First-principles data

With GGA-PBEsol, we obtain for the point defect Vac_Ni× in orthorhombic Co5NiCu2 in Pmm2 (32-site supercell, all Δμ = 0 relative to the elemental phases) a formation enthalpy of 1.68 eV. Calculations on the (100) facet of orthorhombic Nb3B4 in Immm (t_film = 7.8 Å) with PET-OMat-S (machine-learned potential) yield a γ_surf of 3.18 J m⁻².